Relaxed structures from a DFT study of Si on Hf's site near the interface of amorphous HfO2 on amorphous In3GaZn2O8

They can include metastable forms and reference structures, such as a clean host or a free molecule. Learned potentials proposed many of the starting structures, and made any amorphous part.

A periodic cell (Ga10Hf39In30O160SiZn20), relaxed in r2SCAN:
260
Lattice="11 0 0 0 11 0 0 0 26.6804" pbc="T T T"
In 1.67 9.271 0.248
O 4.324 5.719 0.313
O 5.029 0.037 0.525
O 3.417 8.264 0.697
Ga 0.79 4.095 0.753
In 9.582 1.828 0.932
O 10.477 5.409 0.914
Zn 5.035 1.904 1.085
O 0.372 7.793 1.124
O 6.969 5.304 1.432
Zn 6.877 7.396 1.448
O 7.403 9.671 1.472
O 8.822 7.347 1.583
In 9.577 9.399 1.778
O 0.541 2.614 1.913
In 4.822 9.494 1.926
O 0.659 10.218 1.902
In 1.837 0.957 1.997
O 1.903 5.05 1.999
In 3.622 6.501 2.079
Zn 7.176 0.415 2.273
In 8.853 5.262 2.325
O 3.53 2.16 2.416
Ga 0.697 6.463 2.406
O 9.198 0.417 2.479
O 6.381 2.269 2.522
Zn 5.904 4.122 2.473
O 9.103 3.196 2.752
O 5.336 7.605 2.768
O 3.09 10.405 2.925
Zn 2.985 3.803 3.287
O 2.091 7.337 3.288
O 4.559 5.015 3.464
O 5.746 10.686 3.536
O 10.479 5.908 3.668
In 1.513 9.241 3.712
Zn 4.218 0.852 3.809
O 10.236 9.074 3.884
Zn 7.731 2.409 3.958
In 10.953 3.376 3.969
O 7.857 5.6 4.227
O 0.658 1.257 4.251
In 9.915 0.107 4.506
In 5.722 6.558 4.655
In 9.203 7.36 4.66
O 1.821 3.889 4.801
O 7.974 0.657 4.938
O 7.243 8.065 4.884
In 6.595 9.917 5.313
O 3.461 1.309 5.473
O 9.749 3.615 5.633
O 7.017 3.057 5.668
O 3.805 6.858 5.714
Ga 8.047 4.62 5.835
O 1.826 9.223 5.782
In 1.502 1.181 6.215
In 2.578 5.207 6.225
O 6.271 5.454 6.335
O 4.707 9.661 6.348
O 10.642 0.016 6.513
O 9.868 7.909 6.548
Ga 3.328 8.412 6.562
Zn 5.459 3.537 6.849
Ga 4.213 0.373 6.881
In 7.597 1.396 6.945
Zn 0.281 9.148 6.968
O 7.427 10.32 7.202
O 5.535 1.515 7.402
O 8.775 5.286 7.435
O 3.78 4.15 7.498
O 0.967 5.491 7.458
In 10.522 3.939 7.661
O 2.687 0.275 7.884
O 0.811 2.232 7.919
Ga 9.122 7.022 7.932
O 9.039 2.277 8.087
Zn 6.369 5.994 8.135
O 2.861 8.032 8.34
In 10.272 0.526 8.558
O 7.511 7.511 8.735
O 6.316 4.009 8.786
O 0.475 9.701 8.867
Zn 1.403 6.666 8.962
In 6.997 9.621 9.086
Zn 2.086 1.908 9.348
O 10.391 6.986 9.284
Zn 5.395 1.226 9.403
In 4.303 4.362 9.548
In 2.609 9.804 9.498
O 4.937 10.304 9.612
O 7.254 1.162 9.745
O 5.259 6.357 9.733
O 9.02 9.986 9.714
In 7.985 3.292 9.777
O 10.009 4.195 9.793
O 3.952 2.335 9.858
O 2.623 5.585 10.2
Ga 10.476 8.75 10.268
O 10.392 1.165 10.51
O 2.256 0.4 10.761
Ga 9.77 5.856 10.775
In 3.724 7.229 10.839
O 1.313 7.936 10.771
In 6.959 6.995 10.979
O 1.633 2.905 11.155
O 7.965 5.192 11.162
O 6.639 9.034 11.164
In 8.508 0.503 11.271
O 9.099 7.588 11.311
In 10.595 2.986 11.594
O 3.518 9.092 11.6
Ga 5.139 10.04 11.612
Zn 0.694 0.321 11.841
O 8.491 2.643 11.808
In 3.538 1.818 11.914
O 4.077 3.979 11.947
O 10.698 9.655 12.03
In 2.04 4.721 12.058
O 10.878 5.196 12.147
O 5.42 0.806 12.269
O 5.28 6.677 12.422
In 1.334 8.393 12.822
Zn 8.118 4.197 12.924
Ga 5.043 4.979 13.092
In 9.018 8.722 13.074
O 8.042 10.655 13.079
O 10.848 1.474 13.163
O 2.419 6.464 13.359
O 2.678 0.993 13.633
O 5.184 9.741 13.692
O 6.442 4.109 13.8
O 10.639 7.493 13.796
O 1.269 3.922 13.938
O 7.566 7.692 14.096
Zn 5.652 7.861 14.054
Hf 6.345 0.323 14.232
Hf 0.081 5.64 14.321
O 9.226 4.745 14.397
Zn 3.384 10.25 14.39
Zn 9.765 0.801 14.71
Hf 1.23 2.004 14.716
O 1.909 9.046 14.666
O 4.124 4.986 14.764
Si 3.162 6.348 14.898
O 5.311 1.907 15.146
O 4.2 7.512 15.26
O 8.054 0.514 15.435
O 0.462 0.165 15.545
O 10.43 2.55 15.589
Zn 8.332 6.753 15.551
Hf 5.866 3.907 15.771
O 1.789 6.039 15.78
O 5.777 10.607 16.137
O 2.516 2.392 16.248
O 10.177 6.037 16.19
O 6.89 5.549 16.341
O 7.557 2.931 16.377
Hf 9.353 3.985 16.395
O 3.171 10.709 16.37
Hf 1.387 9.749 16.614
Hf 4.342 1.235 16.837
O 7.682 8.014 17.07
Hf 7.896 1.082 17.341
O 4.653 3.5 17.344
O 10.809 8.336 17.336
O 0.258 4.215 17.535
Hf 5.947 9.115 17.477
Hf 0.769 6.504 17.623
O 2.374 8.005 17.56
O 9.506 10.763 17.718
Hf 2.114 3.386 17.925
O 6.016 1.35 18.237
O 9.335 2.2 18.222
O 8.709 4.792 18.156
Hf 7.106 6.084 18.321
O 5.288 7.417 18.336
Hf 9.139 8.852 18.365
O 1.399 10.728 18.521
O 7.288 10.098 18.623
O 3.437 1.906 18.691
O 2.251 5.278 18.744
O 4.637 9.927 18.835
O 0.944 2.238 19.084
Hf 10.597 0.604 19.248
Hf 3.485 8.171 19.228
Hf 5.246 3.048 19.425
Hf 10.153 3.77 19.406
O 6.099 4.81 19.352
O 10.733 5.96 19.477
O 8.347 7.252 19.502
O 1.476 7.804 19.932
O 10.154 9.496 19.965
Hf 2.641 0.621 20.102
Hf 6.264 0.079 20.25
O 6.843 2.32 20.475
O 3.718 6.702 20.623
O 9.938 2.022 20.681
O 8.744 4.521 20.686
Hf 1.554 5.854 20.658
O 4.59 1.139 20.791
O 2.982 9.684 20.816
O 0.761 0.203 21.021
O 0.525 4.077 21.036
O 4.317 3.771 21.099
Hf 9.308 6.388 21.149
O 7.984 10.972 21.175
Hf 0.71 9.125 21.317
O 2.342 1.999 21.658
O 5.847 9.65 21.7
Hf 7.52 3.5 21.951
O 0.089 6.994 21.957
Hf 0.387 2.194 22.066
O 8.034 7.647 22.097
Hf 4.429 5.582 22.177
O 6.438 5.21 22.371
O 2.315 5.716 22.523
Hf 7.968 9.605 22.582
Hf 4.126 2.249 22.665
Hf 4.03 9.249 22.666
O 10.095 9.42 22.772
O 1.999 8.624 22.896
O 8.869 5.385 23.048
O 4.011 0.174 23.182
O 6.182 2.375 23.192
O 8.845 2.666 23.278
O 4.834 7.387 23.265
O 4.057 4.137 23.599
O 0.57 0.699 23.709
O 0.406 3.284 23.808
Hf 7.265 6.615 23.796
Hf 1.352 6.914 23.827
O 8.511 10.938 24.218
O 7.199 8.642 24.315
O 3.194 1.992 24.622
Hf 9.69 4.256 24.552
Hf 10.412 10.261 24.625
Hf 7.479 1.743 24.675
O 3.835 9.253 24.845
O 6.072 0.235 24.911
O 10.944 5.927 24.921
O 5.778 5.832 25.009
O 2.804 6.329 25.053
O 0.531 8.531 25.23
Hf 4.074 0.21 25.283
Hf 1.111 1.919 25.271
O 8.019 3.532 25.507
O 8.425 6.24 25.466
Hf 3.806 4.296 25.571
Hf 4.493 7.386 25.574
Hf 7.225 9.906 26.066
O 10.776 0.577 26.169
O 10.559 3.137 26.198
O 9.237 9.162 26.198
O 5.271 3.143 26.324
O 2.11 3.544 26.293
Zn 6.71 4.688 26.311
Hf 10.016 7.138 26.338
O 2.329 0.336 26.501
O 7.881 0.975 26.63
O 5.977 8.322 26.637

A periodic cell (Ga10Hf39In30O160SiZn20), relaxed in r2SCAN:
260
Lattice="11 0 0 0 11 0 0 0 26.6804" pbc="T T T"
O 4.369 5.745 0.315
In 1.738 9.245 0.267
O 5.081 0.014 0.511
Ga 0.844 4.077 0.744
O 3.496 8.261 0.708
O 10.514 5.386 0.908
In 9.638 1.827 0.951
Zn 5.074 1.876 1.091
O 0.423 7.773 1.119
O 7.018 5.293 1.411
Zn 6.91 7.377 1.413
O 7.425 9.664 1.469
O 8.859 7.34 1.557
In 9.611 9.388 1.794
O 0.588 2.602 1.91
O 0.694 10.21 1.893
In 1.885 0.948 1.972
O 1.951 5.056 1.968
In 4.87 9.507 1.952
In 3.662 6.506 2.094
Zn 7.219 0.413 2.294
In 8.89 5.267 2.339
O 3.573 2.151 2.417
Ga 0.738 6.45 2.411
O 9.23 0.408 2.487
O 6.441 2.275 2.499
Zn 5.938 4.12 2.453
O 5.392 7.606 2.746
O 9.145 3.198 2.757
O 3.121 10.399 2.918
Zn 3.026 3.796 3.282
O 2.122 7.345 3.286
O 4.599 5.019 3.45
O 5.773 10.707 3.54
O 10.501 5.934 3.666
In 1.522 9.25 3.702
Zn 4.221 0.843 3.838
O 10.248 9.083 3.886
Zn 7.757 2.43 3.97
In 10.973 3.364 3.993
O 7.877 5.623 4.229
O 0.666 1.27 4.277
In 9.924 0.117 4.534
In 5.749 6.585 4.658
In 9.227 7.373 4.687
O 1.833 3.952 4.754
O 7.267 8.098 4.877
O 7.983 0.685 4.957
In 6.617 9.944 5.333
O 3.453 1.339 5.478
O 9.751 3.635 5.641
O 7.018 3.092 5.662
O 3.808 6.914 5.665
Ga 8.057 4.65 5.849
O 1.813 9.304 5.755
In 2.548 5.28 6.187
In 1.498 1.177 6.257
O 4.71 9.716 6.317
O 6.285 5.511 6.353
O 10.62 0.055 6.54
Ga 3.324 8.473 6.513
O 9.871 7.958 6.567
Zn 5.457 3.589 6.801
Ga 4.214 0.415 6.894
In 7.575 1.437 6.976
Zn 0.292 9.194 6.991
O 7.408 10.364 7.228
O 5.512 1.578 7.427
O 3.766 4.181 7.408
O 8.788 5.332 7.43
O 0.933 5.536 7.418
In 10.51 3.973 7.693
O 2.693 0.311 7.9
Ga 9.109 7.067 7.946
O 0.8 2.264 7.955
O 9.016 2.328 8.107
Zn 6.361 6.062 8.172
O 2.795 8.105 8.241
In 10.246 0.586 8.596
O 7.496 7.554 8.745
O 6.299 4.087 8.758
Zn 1.4 6.73 8.918
O 0.439 9.784 8.873
In 6.97 9.641 9.103
O 10.358 7.008 9.305
Zn 5.32 1.292 9.435
Zn 2.072 1.952 9.403
In 4.277 4.462 9.435
In 2.584 9.799 9.524
O 4.909 10.363 9.614
O 7.199 1.242 9.733
In 7.924 3.349 9.809
O 9.935 4.231 9.831
O 5.223 6.426 9.811
O 8.994 10.023 9.752
O 3.939 2.483 9.952
O 2.595 5.564 10.059
Ga 10.481 8.787 10.27
O 10.303 1.21 10.564
O 1.336 8.013 10.642
O 2.283 0.456 10.747
Ga 9.699 5.897 10.805
In 3.649 7.173 11.018
In 6.896 7.054 11.086
O 1.503 2.877 11.202
O 7.901 5.253 11.214
O 6.606 9.103 11.171
In 8.41 0.549 11.268
O 9.097 7.648 11.344
O 3.474 9.146 11.639
Ga 5.09 10.094 11.601
In 10.452 3.022 11.677
Zn 0.707 0.381 11.818
O 8.344 2.703 11.889
In 1.912 4.743 11.921
In 3.54 1.927 11.999
O 10.834 9.645 12.077
O 10.781 5.215 12.192
O 5.413 0.863 12.259
O 3.883 4.039 12.319
O 5.282 6.829 12.555
O 2.565 6.502 12.811
In 1.427 8.306 12.784
Zn 7.805 4.271 12.991
In 9.12 8.769 13.109
O 8.072 10.669 13.077
O 10.803 1.478 13.178
Ga 4.532 5.349 13.438
O 2.606 0.918 13.608
O 5.209 9.815 13.693
O 10.736 7.534 13.838
O 6.119 4.425 13.92
O 1.21 3.947 13.991
O 7.663 7.725 14.106
Zn 5.755 7.971 14.092
Hf 6.364 0.387 14.217
O 9.152 4.646 14.415
Hf 0.041 5.643 14.36
Zn 3.392 10.256 14.366
Zn 9.804 0.652 14.692
Hf 1.195 2.052 14.653
O 2.39 8.516 14.79
O 5.265 1.947 15.11
O 4.008 5.803 15.172
O 8.085 0.487 15.411
O 0.494 10.827 15.35
Zn 8.302 6.666 15.53
O 10.457 2.365 15.674
O 1.607 6.241 15.727
Si 3.142 7.193 15.696
Hf 5.864 3.913 15.836
O 4.698 8.06 15.78
O 2.482 2.324 16.201
O 10.096 5.954 16.217
O 5.862 10.742 16.166
O 3.129 10.685 16.29
O 7.508 2.876 16.374
Hf 9.341 3.867 16.387
O 6.908 5.526 16.416
Hf 1.378 9.726 16.68
Hf 4.353 1.183 16.818
O 7.7 7.966 17.035
Hf 5.849 8.931 17.196
Hf 7.835 0.942 17.328
O 4.566 3.459 17.331
O 2.655 7.745 17.302
O 10.882 8.281 17.398
O 0.253 4.143 17.512
Hf 0.737 6.399 17.609
O 9.541 10.706 17.643
Hf 2.139 3.321 17.878
O 9.288 2.112 18.225
O 8.719 4.69 18.155
O 5.973 1.311 18.271
Hf 9.101 8.825 18.318
Hf 7.141 6.041 18.363
O 5.412 7.411 18.485
O 4.555 9.91 18.529
O 7.285 10.073 18.516
O 1.33 10.685 18.468
O 3.411 1.846 18.658
O 2.246 5.189 18.709
O 0.949 2.175 19.094
Hf 10.538 0.593 19.214
O 6.052 4.779 19.301
Hf 5.267 2.993 19.437
Hf 10.133 3.71 19.395
Hf 3.699 8.156 19.407
O 10.747 5.876 19.485
O 8.424 7.217 19.488
O 1.573 7.739 19.734
O 10.066 9.511 19.983
Hf 5.957 10.725 20.032
Hf 2.543 0.682 20.095
O 6.864 2.407 20.484
Hf 1.587 5.792 20.621
O 4.559 1.049 20.724
O 9.874 1.974 20.68
O 8.752 4.507 20.678
O 3.696 6.569 20.659
O 2.77 9.727 20.743
O 5.136 9.058 20.921
O 0.677 0.205 20.997
O 0.527 4.014 21.036
O 4.332 3.697 21.131
Hf 9.357 6.343 21.127
Hf 0.751 9.087 21.178
O 7.378 10.662 21.39
O 2.337 1.944 21.711
O 0.155 6.995 21.862
Hf 7.548 3.47 21.958
Hf 0.349 2.164 22.075
O 8.082 7.602 22.081
Hf 4.444 5.494 22.232
O 6.46 5.188 22.366
O 2.302 5.643 22.526
Hf 3.947 9.148 22.602
Hf 4.188 2.156 22.651
Hf 8.254 9.515 22.655
O 2.006 8.571 22.818
O 10.269 9.401 22.786
O 4.223 0.048 23.114
O 8.911 5.355 23.051
O 6.233 2.358 23.227
O 8.947 2.605 23.252
O 4.845 7.37 23.268
O 4.07 4.049 23.625
O 0.635 0.679 23.717
O 0.472 3.26 23.813
Hf 7.305 6.575 23.786
Hf 1.385 6.869 23.814
O 8.652 10.911 24.239
O 7.316 8.637 24.255
Hf 9.755 4.212 24.537
O 3.243 1.844 24.563
Hf 7.564 1.695 24.652
Hf 10.545 10.249 24.683
O 3.791 9.203 24.846
O 6.163 0.188 24.913
O 10.971 5.909 24.901
O 5.795 5.789 24.984
O 2.838 6.303 25.036
O 0.616 8.502 25.234
Hf 4.154 0.126 25.264
Hf 1.197 1.896 25.265
O 8.064 3.504 25.46
O 8.45 6.238 25.466
Hf 3.876 4.309 25.597
Hf 4.524 7.377 25.577
Hf 7.313 9.892 26.068
O 10.868 0.568 26.194
O 10.616 3.121 26.192
O 9.316 9.148 26.211
O 2.187 3.508 26.288
Zn 6.78 4.666 26.292
Hf 10.057 7.111 26.349
O 5.307 3.148 26.359
O 2.404 0.302 26.503
O 6.072 8.289 26.546
O 7.963 0.96 26.617

A periodic cell (Ga10Hf39In30O160SiZn20), relaxed in HSE06:
260
Lattice="11 0 0 0 11 0 0 0 26.6804" pbc="T T T"
O 4.367 5.785 0.311
In 1.736 9.237 0.264
O 5.061 0.035 0.528
O 3.503 8.29 0.701
Ga 0.842 4.072 0.75
O 10.517 5.389 0.912
In 9.658 1.819 0.952
Zn 5.078 1.89 1.114
O 0.435 7.772 1.105
O 7.049 5.31 1.412
Zn 6.915 7.394 1.411
O 8.87 7.361 1.542
O 7.443 9.681 1.458
In 9.614 9.404 1.79
In 1.913 0.938 1.912
O 0.611 2.579 1.904
O 1.954 5.072 1.949
O 0.698 10.211 1.885
In 4.858 9.526 1.954
In 3.668 6.532 2.087
Zn 7.218 0.412 2.312
In 8.909 5.281 2.349
O 3.566 2.149 2.433
Zn 5.954 4.141 2.436
Ga 0.744 6.459 2.403
O 9.236 0.42 2.489
O 6.464 2.293 2.503
O 5.388 7.631 2.743
O 9.182 3.217 2.765
O 3.106 10.404 2.909
Zn 3.026 3.821 3.256
O 2.128 7.371 3.253
O 4.608 5.043 3.424
O 5.757 10.71 3.547
O 10.491 5.999 3.652
In 1.514 9.258 3.689
Zn 4.186 0.835 3.856
O 10.238 9.105 3.88
Zn 7.779 2.44 3.969
In 10.987 3.336 4.01
O 7.89 5.639 4.23
O 0.632 1.282 4.332
In 9.915 0.117 4.542
O 1.826 4.007 4.717
In 5.739 6.593 4.655
In 9.215 7.397 4.678
O 7.253 8.107 4.869
O 7.979 0.678 4.953
In 6.599 9.942 5.333
O 3.42 1.308 5.505
O 9.768 3.661 5.64
O 7.041 3.097 5.665
O 3.791 6.911 5.664
O 1.797 9.301 5.736
Ga 8.068 4.659 5.841
In 2.538 5.275 6.188
In 1.481 1.12 6.287
O 6.29 5.519 6.333
O 4.695 9.712 6.31
Ga 3.306 8.473 6.503
O 10.598 0.03 6.55
O 9.867 7.927 6.559
Zn 5.474 3.596 6.803
Ga 4.21 0.404 6.914
In 7.569 1.434 6.964
Zn 0.277 9.179 6.989
O 7.375 10.372 7.224
O 5.511 1.579 7.412
O 3.781 4.205 7.394
O 8.782 5.313 7.436
O 0.944 5.498 7.438
In 10.507 3.952 7.689
O 2.693 0.284 7.92
Ga 9.113 7.043 7.943
O 0.794 2.24 7.955
O 9.015 2.303 8.09
Zn 6.364 6.053 8.161
O 2.763 8.115 8.225
In 10.232 0.577 8.601
O 7.498 7.547 8.726
O 6.299 4.089 8.763
Zn 1.402 6.715 8.93
O 0.413 9.779 8.877
In 6.975 9.62 9.093
O 10.352 6.996 9.306
Zn 5.333 1.306 9.428
Zn 2.069 1.937 9.412
In 4.27 4.461 9.412
In 2.556 9.777 9.536
O 4.958 10.376 9.592
O 7.206 1.297 9.757
In 7.929 3.354 9.8
O 9.922 4.219 9.822
O 5.214 6.412 9.806
O 8.973 10.034 9.754
O 3.941 2.494 9.956
O 2.608 5.558 10.077
Ga 10.466 8.782 10.271
O 10.299 1.202 10.565
O 1.312 8.024 10.643
O 2.284 0.441 10.752
Ga 9.697 5.888 10.802
In 3.659 7.147 11.04
In 6.881 7.031 11.064
O 1.5 2.876 11.199
O 7.902 5.257 11.211
O 6.595 9.063 11.152
In 8.406 0.568 11.263
O 9.092 7.643 11.33
O 3.498 9.127 11.568
Ga 5.099 10.086 11.565
In 10.46 3.013 11.666
Zn 0.699 0.372 11.821
O 8.367 2.714 11.884
In 1.918 4.727 11.931
In 3.545 1.915 11.992
O 10.82 9.635 12.084
O 5.402 0.845 12.249
O 10.783 5.198 12.179
O 3.865 4.015 12.359
O 5.281 6.793 12.552
O 2.533 6.505 12.79
In 1.383 8.275 12.775
Zn 7.816 4.264 12.991
O 8.05 10.659 13.045
In 9.092 8.761 13.085
O 10.815 1.482 13.183
Ga 4.547 5.319 13.451
O 2.618 0.928 13.602
O 5.2 9.808 13.682
O 10.702 7.52 13.823
O 6.127 4.404 13.93
O 1.207 3.947 13.989
O 7.657 7.754 14.128
Zn 5.741 7.964 14.078
Hf 6.37 0.362 14.207
Hf 0.037 5.635 14.35
O 9.156 4.646 14.422
Zn 3.387 10.256 14.366
Hf 1.211 2.05 14.649
Zn 9.826 0.663 14.717
O 2.383 8.518 14.76
O 5.29 1.928 15.113
O 3.989 5.825 15.148
O 8.094 0.467 15.398
O 0.516 10.837 15.367
Zn 8.301 6.666 15.53
O 10.476 2.372 15.675
O 1.597 6.249 15.711
Si 3.128 7.204 15.675
Hf 5.901 3.88 15.844
O 4.688 8.063 15.777
O 2.494 2.327 16.204
O 10.106 5.946 16.214
O 5.877 10.734 16.17
O 3.14 10.685 16.294
O 7.536 2.853 16.375
Hf 9.357 3.865 16.395
O 6.924 5.505 16.419
Hf 1.392 9.724 16.691
Hf 4.366 1.182 16.819
O 7.7 7.947 17.053
Hf 5.848 8.918 17.192
Hf 7.843 0.922 17.318
O 4.596 3.432 17.322
O 2.635 7.756 17.276
O 10.882 8.279 17.405
O 0.257 4.138 17.519
Hf 0.738 6.396 17.594
O 9.538 10.698 17.652
Hf 2.139 3.316 17.879
O 9.301 2.1 18.226
O 8.731 4.685 18.158
O 5.987 1.299 18.28
Hf 9.103 8.818 18.328
Hf 7.151 6.035 18.363
O 5.418 7.405 18.485
O 4.566 9.895 18.531
O 7.285 10.06 18.511
O 1.335 10.685 18.473
O 3.423 1.854 18.661
O 2.246 5.187 18.696
O 0.961 2.171 19.097
Hf 10.545 0.592 19.215
O 6.057 4.768 19.283
Hf 5.282 2.983 19.446
Hf 10.139 3.706 19.399
Hf 3.721 8.15 19.431
O 10.76 5.88 19.486
O 8.431 7.21 19.495
O 1.6 7.743 19.747
O 10.078 9.513 19.982
Hf 5.954 10.711 20.023
Hf 2.548 0.687 20.095
O 6.87 2.416 20.5
Hf 1.597 5.795 20.614
O 4.566 1.042 20.721
O 9.892 1.975 20.679
O 8.76 4.505 20.679
O 3.705 6.546 20.656
O 2.775 9.737 20.751
O 5.125 9.043 20.918
O 0.687 0.21 20.993
O 0.536 4.016 21.029
O 4.358 3.693 21.148
Hf 9.371 6.337 21.125
Hf 0.762 9.091 21.178
O 7.373 10.632 21.379
O 2.35 1.945 21.712
O 0.168 6.997 21.859
Hf 7.549 3.486 21.969
Hf 0.364 2.17 22.07
O 8.107 7.597 22.089
Hf 4.443 5.494 22.247
O 6.463 5.203 22.374
O 2.306 5.646 22.523
Hf 3.948 9.158 22.609
Hf 4.201 2.156 22.657
Hf 8.266 9.512 22.652
O 2.012 8.573 22.817
O 10.281 9.405 22.784
O 8.912 5.346 23.044
O 4.244 0.055 23.122
O 6.243 2.363 23.237
O 8.944 2.615 23.259
O 4.84 7.38 23.266
O 4.077 4.047 23.639
O 0.637 0.69 23.711
O 0.464 3.263 23.813
Hf 7.319 6.577 23.785
Hf 1.39 6.873 23.808
O 8.659 10.905 24.231
O 7.335 8.636 24.251
Hf 9.751 4.225 24.547
Hf 7.583 1.697 24.65
O 3.246 1.837 24.567
Hf 10.557 10.256 24.678
O 3.799 9.214 24.836
O 6.174 0.197 24.935
O 10.98 5.918 24.899
O 5.803 5.81 24.987
O 2.852 6.313 25.027
O 0.629 8.514 25.23
Hf 4.164 0.13 25.27
Hf 1.198 1.911 25.252
O 8.059 3.507 25.454
O 8.473 6.222 25.452
Hf 3.867 4.342 25.605
Hf 4.535 7.397 25.575
Hf 7.34 9.897 26.062
O 10.88 0.58 26.18
O 10.614 3.125 26.199
O 9.338 9.155 26.207
O 2.182 3.518 26.281
Zn 6.783 4.675 26.294
O 5.282 3.202 26.415
Hf 10.063 7.115 26.355
O 2.403 0.289 26.497
O 6.084 8.31 26.538
O 7.996 0.965 26.603
